Compound; Symmetry; Case; Functional; Remark; Result; observed
Na2BeGeSe3S; P1; -; PET-MAD-S 1.6 (machine-learned potential); -; K0 34 GPa; -
Ba3O2S7Sc2Zr; C2/m, #12; -; r2SCAN; -; "electronic density of states near the Fermi level (within about 0.4 eV) 0.479 states/eV per atom; Γ-point frequency of the computational cell's topmost phonon branch 697.8 cm⁻¹"; -
Ga2HfMo5; P-4m2, #115; -; PET-OMat-S (machine-learned potential); -; ΔEf -0.13 eV atom⁻¹; -
BaMg4Ga2Pb; P4/mmm; -; r2SCAN+rVV10; -; average volume per atom 25.8 Å^3/atom; -
AgGaMg6; I4/mmm, #139; -; vdW-DF-cx; doubtful: it includes the strain energy of another functional's geometry; ΔEf -0.08 eV atom⁻¹; -
Ca2In3Sn; Cm; -; r2SCAN; -; average volume per atom 27.7 Å^3/atom; -
Ge2MoNb; P3m1, #156; -; PET-OMat-S (machine-learned potential); -; average volume per atom 16.7 Å^3/atom; -
MgSTe3Zn3; Pmm2, #25; -; PBEsol; -; ΔEf -0.55 eV atom⁻¹; -
NaSr2InI2Br4; P1; -; r2SCAN; without LO-TO splitting; highest-frequency Γ mode without LO–TO splitting 144 cm⁻¹; -
AgCdCuSiTe4; I-4, #82; (110) biaxial strain, ε = +1%; PBEsol; -; "energy relative to the unstrained structure 1.506 meV atom⁻¹; average in-plane stress (σxx + σyy)/2 (tensile > 0) 0.835 GPa"; -
Hf2SSe5Zr; Cm, #8; -; PBEsol; -; average volume per atom 24.1 Å^3/atom; -
Ti6PdIn; Pm-3; -; HSE06; -; electronic density of states near the Fermi level (within about 0.2 eV) 0.572 states/eV per atom; -
MoO3; P63, #173; (10-10) biaxial strain, ε = +2.4%; HSE06; -; theoretical band-gap energy 3.53 eV; unstrained MoO3 (Pnma): band gap 2.9 eV (direct)
D0a NbNi3; -; +1.6% biaxial strain in (010), no Poisson relaxation; r2SCAN; -; lowest ω_opt(Γ) (< 0 if imaginary) 132.2 cm⁻¹; -
ordered MgS0.5Te0.5; I-42d, #122; under 1 GPa; vdW-DF3-opt2; -; theoretical min. direct gap 2.491 eV; -
RhPdCuAl; F-43m; +2% biaxial strain in the (111) plane; r2SCAN+D3(BJ); -; average volume per atom 13.3 Å^3/atom; -